{"formula": "ZrNi5", "sg": "C2/m", "xc": "GAM", "D(E) averaged from about 0.2 eV below to about 0.2 eV above E_F [states/eV per atom]": 1.037}